{"formula": "thallium indium disulfide", "sg": "I4/mcm", "xc": "r2SCAN", "remark": "doubtful: it includes the strain energy of another functional's geometry", "ΔE (vs. R-3m phase) [meV atom⁻¹]": 18.48}
{"formula": "EuGe2-type CaSi2", "sg": "P-3m1", "xc": "WC", "remark": "doubtful: it includes the strain energy of another functional's geometry", "ΔE (vs. R-3m phase) [meV atom⁻¹]": 8.43}
{"formula": "rhombohedral sodium azide", "case": "initial space group R3m", "xc": "rSCAN", "remark": "doubtful: it includes the strain energy of another functional's geometry", "ΔE (vs. R-3m phase) [meV atom⁻¹]": 0.01}
{"formula": "bismuth", "sg": "P6_3/mmc", "xc": "PET-OMat-S (machine-learned potential)", "ΔE (vs. R-3m phase) [meV atom⁻¹]": 199.8}